Calculations on the reaction Ru(Me-amd)2(CO)2(g) → Ru(s) + 2 C2H4(g) + 4 HCN(g) + 2 CO(g) + 3 H2(g) (Me-amd: N,N'-dimethylacetamidinate) with RPBE//rev-vdW-DF2 (remark: this method missed its lab check, putting depositions too far uphill) yield an electronic reaction energy ΔE_r of 7.85 eV, a Δ_rG at 200 °C, p_i = 1 bar for every gas of -0.25 eV, a Δ_rG at 300 °C, p_i = 1 bar for every gas of -1.68 eV and a Δ_rG at 400 °C, p_i = 1 bar for every gas of -3.11 eV. Calculations on the reaction MoBr4(g) + 2 H2O(g) → Mo(s) + O2(g) + 4 HBr(g) with optB88-vdW//rev-vdW-DF2 (remark: this method missed its lab check, putting depositions too far uphill) yield an electronic reaction energy ΔE_r of 5.94 eV, a Δ_rG at 200 °C, p_i = 1 bar for every gas of 4.42 eV, a Δ_rG at 300 °C, p_i = 1 bar for every gas of 4.18 eV and a Δ_rG at 400 °C, p_i = 1 bar for every gas of 3.96 eV. Calculations on the reaction RhH(CO)4(g) + 9/4 O2(g) → Rh(s) + 4 CO2(g) + 1/2 H2O(g) with rev-vdW-DF2 (remark: this method missed its lab check, putting depositions too far uphill) yield an electronic reaction energy ΔE_r of -11.70 eV, a Δ_rG at 200 °C, p_i = 1 bar for every gas of -11.83 eV, a Δ_rG at 300 °C, p_i = 1 bar for every gas of -11.89 eV and a Δ_rG at 400 °C, p_i = 1 bar for every gas of -11.95 eV.